Compound  Symmetry  Case  Theory  Remark  Result  expt.
Si3H  -  2D sheet, +2% biaxial strain in its plane  PET-MAD-S 1.6 (machine-learned potential)  -  lowest optical phonon at the zone centre (negative if imaginary) 70.68 cm⁻¹  -
CuPt-ordered In0.5Ga0.5Sb  -  -  DFT (PBEsol)  -  lowest optical phonon at the zone centre (negative if imaginary) 34.26 cm⁻¹  -
Sn2PbSeTe2  P3m1  -  PET-OMat-S (machine-learned potential)  -  lowest optical phonon at the zone centre (negative if imaginary) 31.28 cm⁻¹  -
B4 MgS  -  -  DFT (PBEsol)  -  lowest optical phonon at the zone centre (negative if imaginary) 85.30 cm⁻¹; mean electronic relative permittivity 4.113; long-wavelength refractive index (mean over directions) 2.028; birefringence (extraordinary less ordinary index) 0.029  MgS (Fm-3m): refractive index 2.268 (at 589 nm, 298 K); MgS (rock-salt, Fm-3m): electronic permittivity 5.11
WHfMo2S8  P-6m2  -  GFN1-xTB (tight binding)  doubtful: it relaxed to a cell whose proportions differ from the given one's by over 8%  lowest optical phonon at the zone centre (negative if imaginary) 13.83 cm⁻¹  -
tetragonal PtS  -  +1.5% biaxial strain in the (001) plane  DFT (PBEsol)  -  lowest optical phonon at the zone centre (negative if imaginary) 107.2 cm⁻¹  -
HfNbC2  P4/mmm  -  RPBE  -  lowest optical phonon at the zone centre (negative if imaginary) 180.1 cm⁻¹  -
hexagonal LaCl3  -  -  DFT (PBE)  -  lowest optical phonon at the zone centre (negative if imaginary) 76.64 cm⁻¹; mean electronic relative permittivity 3.734; long-wavelength refractive index (mean over directions) 1.932; birefringence (extraordinary less ordinary index) 0.092  electronic permittivity 3.71 (hexagonal, single crystal, in the basal plane, IR reststrahlen reflection fit), refractive index 1.9 (hexagonal)
Fe7PtPd6  P4/mmm  -  SevenNet-l3i5 (machine-learned potential)  -  lowest optical phonon at the zone centre (negative if imaginary) 28.68 cm⁻¹  -
WMoCoB2  Cmmm  -  SevenNet-l3i5 (machine-learned potential)  -  lowest optical phonon at the zone centre (negative if imaginary) 97.78 cm⁻¹  -
wurtzite InN  P63mc  +1.5% uniaxial strain along [0001]  GFN1-xTB (tight binding)  -  lowest optical phonon at the zone centre (negative if imaginary) 68.54 cm⁻¹  -
Sr3Mo2O9  R-3c  -  PET-MAD-S 1.6 (machine-learned potential)  -  lowest optical phonon at the zone centre (negative if imaginary) -94.65 cm⁻¹  -
Ba2ScBiO6  P4/mmm  -  MACE-MPA-0 (machine-learned potential)  -  lowest optical phonon at the zone centre (negative if imaginary) 67.80 cm⁻¹  -
TiW  Cmmm  +3% uniaxial strain along [010], other dimensions held  DFT (r2SCAN)  -  lowest optical phonon at the zone centre (negative if imaginary) 141.8 cm⁻¹  -
CsCl-type LaZn  Pm-3m  -3% biaxial strain in the (111) plane  DFT (PBE)  -  lowest optical phonon at the zone centre (negative if imaginary) 107.0 cm⁻¹  -
NbRu  P4/mmm  -1% uniaxial strain along [110]  DFT (PBE)  -  lowest optical phonon at the zone centre (negative if imaginary) 133.2 cm⁻¹  -
W3ReS6Se2  P3m1  -  GFN1-xTB (tight binding)  doubtful: it relaxed to a cell whose proportions differ from the given one's by over 8%  lowest optical phonon at the zone centre (negative if imaginary) 13.94 cm⁻¹  -
BaGaSnH  P3m1  -  DFT (PBE)  -  lowest optical phonon at the zone centre (negative if imaginary) 86.39 cm⁻¹  -
Sr3ZrSn2O9  Cmmm  -  MACE-MPA-0 (machine-learned potential)  -  lowest optical phonon at the zone centre (negative if imaginary) -104.8 cm⁻¹  -
ordered MgS0.6Se0.4  R3m  -  PET-OMat-S (machine-learned potential)  -  lowest optical phonon at the zone centre (negative if imaginary) 36.72 cm⁻¹  -
CdGaAlSe4  I-4  -  DFT (PBEsol)  -  lowest optical phonon at the zone centre (negative if imaginary) 63.06 cm⁻¹; mean electronic relative permittivity 7.036; long-wavelength refractive index (mean over directions) 2.652; birefringence (extraordinary less ordinary index) 0.006  -
CoPd2Fe  P2/m  -  PET-OMat-S (machine-learned potential)  -  lowest optical phonon at the zone centre (negative if imaginary) 39.19 cm⁻¹  -
alpha-W2C  P-3m1  -0.8% biaxial strain in the (0001) plane  MACE-MPA-0 (machine-learned potential)  -  lowest optical phonon at the zone centre (negative if imaginary) 82.69 cm⁻¹  -
ordered Cd0.5Zn0.5Se0.5Te0.5  R3m  -3.6% biaxial strain in the (10-10) plane  PET-OMat-S (machine-learned potential)  -  lowest optical phonon at the zone centre (negative if imaginary) 32.27 cm⁻¹  -